Calculated properties

- TiPtGe (P4/nmm): PBEsol formation energy -0.6 eV per atom
- NaAgBaCrV2O8 (P3m1): r2SCAN crystallographic density D_x 4.847 g/cc, mean nearest-neighbor separation 1.904 Å, a-axis lattice constant 5.577 Å, c-axis length 6.997 Å, ⟨d_NN⟩ (Cr site, 6-fold coordination) 2.010 Å